Computed values

Within r²SCAN on HSE06 geometries, a pair made of the hydrogen interstitial and silicon on the gallium site in cubic gallium monoarsenide (charge +1, spin 1/2, about C3v symmetry, nucleus: Ga with 4 As at 2.43 to 2.45 Å, 2.43 Å from the atom with the most spin, mean of 3 alike) (remark: this charge is never the stable one; the isotropic part lacks core polarization; in a test radical the isotropic part was over 25% off the all-electron value) is found to have an A_iso(⁶⁹Ga) of -30.6 MHz and a dipolar hyperfine coupling T(⁶⁹Ga) (A∥ = A_iso + 2T) of -1.83 MHz.
Within DD-PBE0 on HSE06 geometries, the iridium interstitial in alpha-gallium mononitride (charge +2, spin 1/2, about Cs symmetry, nucleus: Ga with 4 N at 1.89 to 2.12 Å and 1 Ir at 2.54 Å, 2.54 Å from the atom with the most spin) (remark: this charge is never the stable one; the isotropic part lacks core polarization) is found to have an A_iso(⁶⁹Ga) of -48.9 MHz and a dipolar hyperfine coupling T(⁶⁹Ga) (A∥ = A_iso + 2T) of 1.66 MHz.